monoclinic Fe<sub>3</sub>O<sub>4</sub>F in No. 9 by r2SCAN+U -> heat of formation -1.81 eV atom⁻¹
MgAs2 in I4122 by r2SCAN+rVV10 -> heat of formation -0.41 eV atom⁻¹
tetragonal Al<sub>2</sub>SrTe<sub>4</sub> in No. 125 by PBE -> heat of formation -0.85 eV atom⁻¹
monoclinic P<sub>3</sub>N<sub>3</sub>Br<sub>10</sub> in No. 8 by r2SCAN+D4 -> heat of formation -0.28 eV atom⁻¹
orthorhombic VPb<sub>3</sub>O<sub>5</sub> in No. 63 by r2SCAN+U -> heat of formation -1.76 eV atom⁻¹
trigonal Pt<sub>3</sub>BiSe<sub>5</sub> in No. 159 by PBEsol -> heat of formation -0.37 eV atom⁻¹
cubic CuLiRb<sub>2</sub>Cl<sub>6</sub> in No. 225 by r2SCAN -> heat of formation -1.55 eV atom⁻¹
orthorhombic AuHgSCl in No. 57 by r2SCAN+D3 -> heat of formation -0.38 eV atom⁻¹
monoclinic Ti<sub>2</sub>HgN<sub>2</sub>Cl<sub>4</sub> in No. 14 by r2SCAN -> heat of formation -1.47 eV atom⁻¹
cubic Be<sub>4</sub>CuFe in No. 216 by r2SCAN -> heat of formation -0.07 eV atom⁻¹
trigonal VCrLiF<sub>6</sub> in No. 149 by r2SCAN -> heat of formation -3.12 eV atom⁻¹
rhombohedral Li<sub>7</sub>O<sub>2</sub>N in No. 160 by HSE06 -> heat of formation -1.22 eV atom⁻¹
tetragonal Fe<sub>3</sub>As in No. 82 by r2SCAN -> heat of formation 0.00 eV atom⁻¹
Li2SrAs2 in P21/m by r2SCAN+rVV10 -> heat of formation -0.95 eV atom⁻¹
tetragonal In<sub>3</sub>Ti<sub>2</sub> in No. 83 by r2SCAN -> heat of formation -0.20 eV atom⁻¹
hexagonal AgBaSb in No. 194 by HSEsol -> heat of formation -0.93 eV atom⁻¹